Calculated properties

Compound & Space group & Case & Method & Result \\
\hline
MoPdPt & Cmmm & 1 + 1 superlattice & GGA-PBEsol & D(E) averaged from about 0.4 eV below to about 0.4 eV above E_F 0.751 states/eV per atom; Hill shear modulus 118.2 GPa; modulus of elasticity (Hill average) 307.7 GPa; VRH Poisson's ratio 0.302; aggregate compressional wave velocity V_P 5.289 km/s; S-wave velocity of the polycrystalline material 2.819 km/s \\
BaMg2CuIn & I4mm & - & vdW-DF-cx & D(E) averaged from about 0.4 eV below to about 0.4 eV above E_F 0.733 states/eV per atom \\
ordered Ag2In0.5Ga0.5 & Amm2 & 1 + 1 superlattice & HSE06 hybrid DFT & D(E) averaged from about 0.4 eV below to about 0.4 eV above E_F 0.245 states/eV per atom \\
LaZrScSi & Amm2 & 1 + 1 superlattice & r2SCAN meta-GGA & D(E) averaged from about 0.4 eV below to about 0.4 eV above E_F 1.129 states/eV per atom \\